Relaxed structures from a DFT study of Al on Zn's site next to a vacancy of Ga in InGaZnO4 (P2/m)

They can include metastable forms and reference structures, such as a clean host or a free molecule. Learned potentials proposed many of the starting structures, and made any amorphous part.

A periodic cell (AlGa23In24O96Zn23, charge -1, net moment 1 μB), relaxed in HSE06:
167
Lattice="-6.6269 -7.6318 8.5523 -6.6422 7.5823 -8.6074 -3.3892 -9.5682 -8.6349" pbc="T T T"
Al -9.987 -2.026 -17.181
O -9.935 -2.311 -15.332
Ga -8.382 -2.93 -14.639
O -13.335 -5.788 -12.828
O -6.722 -5.76 -12.798
O -8.386 -2.915 -12.761
O -9.986 -5.746 -12.708
O -11.639 -2.909 -12.674
O -8.331 2.817 -12.656
O -10.056 -0.083 -12.607
In -11.673 -4.827 -11.695
In -8.395 0.868 -11.708
In -8.367 -4.819 -11.646
In -6.693 -1.953 -11.635
In -10.027 -1.929 -11.613
O -11.671 -6.738 -10.714
O -6.713 -3.879 -10.656
O -8.358 -6.728 -10.561
O -8.326 -1.04 -10.611
O -10.014 -3.867 -10.539
Zn -11.685 -6.759 -8.714
Zn -4.967 -6.779 -8.67
Zn -6.689 -3.872 -8.67
Zn -8.343 -1.002 -8.65
Ga -6.701 -9.58 -8.623
O -13.347 -7.793 -8.558
Ga -8.364 -6.74 -8.618
Ga -10.038 -3.885 -8.597
Ga -5.029 -0.989 -8.598
Ga -6.684 1.86 -8.614
Ga -15.013 -6.806 -8.532
O -6.738 -7.7 -8.408
O -8.412 -4.856 -8.407
O -10.069 -2 -8.384
O -6.708 3.74 -8.389
O -9.959 -7.671 -8.338
O -11.641 -4.813 -8.314
O -4.986 -4.829 -8.281
O -6.617 -1.924 -8.282
O -8.278 0.944 -8.26
O -14.85 -6.678 -6.665
O -13.441 -9.687 -6.568
O -6.714 -9.63 -6.487
O -8.405 -6.761 -6.466
O -10.057 -3.912 -6.458
O -8.357 4.726 -6.462
O -9.955 -9.567 -6.371
O -11.607 -6.73 -6.376
O -5.135 -6.541 -6.426
O -3.405 -3.834 -6.434
O -11.702 -1.026 -6.443
O -5.047 -0.994 -6.422
O -6.692 1.868 -6.426
O -4.884 4.778 -6.368
O -13.262 -3.835 -6.337
O -6.631 -3.784 -6.342
O -8.272 -0.952 -6.331
O -9.931 1.901 -6.327
Ga -8.336 -10.532 -6.164
Ga -10.006 -7.683 -6.173
Ga -11.671 -4.846 -6.178
Zn -11.698 -10.545 -6.128
Zn -13.385 -7.72 -6.111
Zn -6.72 -7.7 -6.057
Zn -8.338 -4.819 -6.079
Ga -5.005 -4.69 -6.078
Zn -9.999 -1.965 -6.067
Ga -6.654 -1.907 -6.141
Ga -8.298 0.944 -6.144
Zn -6.632 3.817 -6.065
Zn -4.976 -10.472 -6.019
Zn -3.337 -1.909 -6.021
Zn -4.991 0.946 -6.048
O -8.346 -10.533 -4.221
O -10.001 -7.684 -4.228
O -11.656 -4.847 -4.234
O -5.013 -4.788 -4.175
O -13.29 -1.952 -4.178
O -6.648 -1.943 -4.199
O -8.297 0.933 -4.21
O -9.988 -13.402 -4.067
O -11.674 -10.517 -4.135
O -13.305 -7.7 -4.121
O -6.654 -7.655 -4.091
O -8.294 -4.806 -4.096
O -9.965 -1.957 -4.089
O -4.958 0.951 -4.059
O -3.312 -1.909 -4.032
O -11.631 0.894 -4.013
In -11.675 -12.442 -3.133
In -10.01 -9.58 -3.127
In -6.687 -9.569 -3.073
In -11.669 -6.734 -3.122
In -8.331 -6.723 -3.096
In -13.307 -3.889 -3.115
In -9.981 -3.878 -3.117
In -6.662 -3.854 -3.06
In -8.297 -0.997 -3.123
In -4.989 -0.971 -3.06
In -9.95 1.872 -3.05
In -6.636 1.886 -3.08
In -3.316 1.897 -3.05
In -8.353 -12.438 -3.048
In -4.997 -6.718 -3.022
In -3.34 -3.827 -3.027
In -11.619 -1.021 -2.99
In -1.666 -0.966 -2.997
O -11.723 -14.34 -2.104
O -6.701 -11.477 -2.086
O -8.371 -8.635 -2.096
O -10.009 -5.793 -2.11
O -11.647 -2.987 -2.104
O -5.031 -2.884 -2.058
O -6.664 -0.04 -2.082
O -8.307 -14.318 -1.968
O -10.052 -11.455 -2.001
O -11.646 -8.623 -1.985
O -13.317 -5.794 -1.994
O -6.667 -5.763 -1.957
O -3.375 -5.696 -2.008
O -8.31 -2.907 -1.976
O -9.885 -0.056 -2.021
O -5.091 -8.637 -1.883
O -1.673 -2.876 -1.911
O -3.34 -0.002 -1.926
O -9.941 -15.447 -0.062
Zn -6.722 -11.481 -0.084
Zn -8.336 -8.616 -0.107
Zn -9.966 -5.769 -0.127
Zn -11.609 -2.908 -0.105
Zn -4.994 -2.882 -0.072
O -11.608 -0.93 -0.088
Ga -9.958 -0.068 -0.07
Zn -6.634 -0.035 -0.099
O -8.446 -12.435 0.05
Ga -10.024 -11.482 -0.049
Ga -5.056 -8.614 0.037
Ga -6.673 -5.767 -0.003
Zn -3.352 -5.719 -0.045
Ga -8.305 -2.919 -0.035
Ga -1.671 -2.851 0.033
O -1.633 -0.923 0.087
O -10.058 -9.598 0.163
O -11.694 -6.739 0.165
O -5.066 -6.727 0.203
O -6.703 -3.886 0.174
O -8.348 -1.044 0.182
O -6.656 -9.542 0.333
O -8.272 -6.684 0.285
O -9.9 -3.837 0.275
O -3.279 -3.768 0.324
O -4.914 -0.939 0.309
O -6.691 -5.766 2.16
O -8.32 -2.925 2.157
O -8.257 -8.553 2.285
O -9.881 -5.717 2.274
O -4.929 -2.841 2.268
Ga -9.921 -3.836 2.444
Zn -8.35 -12.476 2.518
Ga -6.654 -9.547 2.481
Ga -8.276 -6.685 2.505
Ga -3.303 -3.793 2.48
Zn -4.998 -6.682 2.612
Zn -6.628 -3.841 2.592
O -8.265 -6.692 4.449
In -6.609 -5.738 5.685
O -6.674 -7.704 6.657

A periodic cell (AlGa23In24O96Zn23, charge -2), relaxed in HSE06:
167
Lattice="-6.6269 -7.6318 8.5523 -6.6422 7.5823 -8.6074 -3.3892 -9.5682 -8.6349" pbc="T T T"
O -9.937 -2.315 -15.341
Ga -8.384 -2.928 -14.643
O -13.333 -5.784 -12.834
O -6.713 -5.766 -12.777
O -8.392 -2.911 -12.768
O -9.994 -5.741 -12.72
O -11.637 -2.903 -12.679
O -8.327 2.81 -12.662
O -10.025 -0.099 -12.597
In -11.674 -4.821 -11.704
In -8.371 -4.818 -11.657
In -8.392 0.867 -11.699
In -6.693 -1.952 -11.638
In -10.025 -1.928 -11.602
O -11.675 -6.733 -10.722
O -6.742 -3.862 -10.665
O -8.393 -6.713 -10.569
O -8.316 -1.04 -10.601
O -10.021 -3.864 -10.541
Zn -11.691 -6.756 -8.721
Zn -6.688 -3.857 -8.667
Al -16.614 -9.657 -8.634
Ga -6.717 -9.586 -8.626
O -13.344 -7.797 -8.562
Ga -8.376 -6.748 -8.611
Ga -10.037 -3.887 -8.597
Zn -8.344 -0.996 -8.645
Ga -5.025 -0.981 -8.597
Ga -6.684 1.864 -8.609
O -6.798 -7.737 -8.503
Ga -15.012 -6.799 -8.537
Zn -4.979 -6.74 -8.49
O -8.419 -4.856 -8.414
O -4.967 -4.712 -8.432
O -10.072 -1.998 -8.382
O -6.71 3.746 -8.386
O -9.981 -7.676 -8.344
O -11.643 -4.811 -8.316
O -6.619 -1.898 -8.279
O -8.285 0.955 -8.26
O -14.836 -6.673 -6.676
O -13.439 -9.688 -6.565
O -6.718 -9.619 -6.501
O -8.413 -6.771 -6.478
O -5.207 -6.539 -6.511
O -10.057 -3.914 -6.457
O -8.363 4.733 -6.466
O -9.964 -9.568 -6.365
O -11.61 -6.726 -6.373
O -3.432 -3.858 -6.433
O -6.632 -3.782 -6.354
O -11.702 -1.021 -6.435
O -5.049 -0.984 -6.415
O -6.693 1.869 -6.426
O -4.878 4.775 -6.36
O -13.265 -3.831 -6.336
O -8.274 -0.949 -6.332
O -9.936 1.902 -6.319
Ga -8.333 -10.525 -6.176
Ga -10.006 -7.681 -6.178
Ga -11.674 -4.843 -6.179
Ga -6.649 -1.918 -6.151
Zn -11.699 -10.553 -6.114
Zn -13.381 -7.719 -6.11
Zn -6.655 -7.66 -6.06
Zn -8.32 -4.831 -6.095
Ga -5.025 -4.797 -6.123
Zn -9.998 -1.968 -6.071
Ga -8.302 0.944 -6.145
Zn -6.638 3.824 -6.074
Zn -4.986 -10.453 -6.026
Zn -3.348 -1.935 -6.04
Zn -4.987 0.949 -6.034
O -8.332 -10.525 -4.238
O -10.006 -7.678 -4.23
O -11.658 -4.846 -4.232
O -5.021 -4.78 -4.178
O -13.29 -1.954 -4.181
O -6.654 -1.939 -4.204
O -8.299 0.934 -4.211
O -11.677 -10.53 -4.126
O -13.301 -7.699 -4.12
O -6.674 -7.665 -4.075
O -8.301 -4.807 -4.102
O -9.967 -1.955 -4.092
O -10.001 -13.408 -4.038
O -3.312 -1.916 -4.049
O -11.647 0.905 -3.995
O -4.949 0.962 -4.049
In -10.004 -9.572 -3.151
In -11.67 -12.444 -3.052
In -8.347 -12.429 -3.067
In -6.686 -9.562 -3.073
In -11.667 -6.733 -3.119
In -8.328 -6.721 -3.092
In -4.994 -6.714 -3.095
In -13.311 -3.889 -3.12
In -9.98 -3.878 -3.121
In -6.659 -3.857 -3.077
In -3.352 -3.834 -3.054
In -8.297 -0.998 -3.125
In -4.99 -0.974 -3.077
In -9.954 1.875 -3.054
In -6.637 1.89 -3.082
In -11.622 -1.02 -2.996
In -1.672 -0.972 -3.007
In -3.314 1.9 -2.98
O -6.694 -11.47 -2.09
O -8.377 -8.634 -2.094
O -10.01 -5.79 -2.108
O -11.649 -2.988 -2.108
O -5.033 -2.881 -2.065
O -6.666 -0.04 -2.087
O -11.728 -14.339 -2.042
O -8.285 -14.298 -1.966
O -9.999 -11.418 -2.034
O -11.641 -8.62 -1.984
O -13.317 -5.792 -1.989
O -6.661 -5.762 -1.965
O -3.383 -5.697 -2.02
O -8.309 -2.909 -1.981
O -9.886 -0.057 -2.024
O -5.087 -8.627 -1.886
O -1.68 -2.886 -1.917
O -3.349 -0.041 -1.938
O -9.919 -15.451 -0.107
Zn -6.723 -11.476 -0.088
Ga -10.014 -11.449 -0.073
Zn -8.329 -8.601 -0.111
Zn -9.962 -5.765 -0.12
Zn -3.361 -5.717 -0.063
Zn -11.606 -2.91 -0.108
Zn -5.003 -2.888 -0.082
O -11.604 -0.935 -0.085
Ga -9.957 -0.069 -0.071
Zn -6.638 -0.037 -0.103
Ga -5.055 -8.606 0.029
Ga -6.673 -5.765 -0.017
Ga -8.307 -2.923 -0.036
Ga -1.677 -2.847 0.026
O -8.442 -12.419 0.052
O -1.639 -0.925 0.083
O -10.043 -9.567 0.18
O -11.693 -6.73 0.165
O -5.068 -6.721 0.217
O -6.706 -3.889 0.169
O -8.35 -1.049 0.178
O -6.654 -9.535 0.335
O -8.268 -6.676 0.276
O -9.903 -3.835 0.268
O -3.284 -3.769 0.325
O -4.93 -0.955 0.314
O -6.7 -5.762 2.171
O -8.321 -2.93 2.154
O -8.258 -8.546 2.297
O -9.877 -5.715 2.271
O -4.938 -2.844 2.278
Zn -8.376 -12.472 2.505
Ga -6.655 -9.544 2.478
Ga -8.276 -6.681 2.54
Ga -9.917 -3.837 2.475
Ga -3.308 -3.79 2.473
Zn -5.008 -6.676 2.626
Zn -6.635 -3.843 2.625
O -8.271 -6.684 4.476
In -6.619 -5.73 5.763
O -6.676 -7.729 6.659
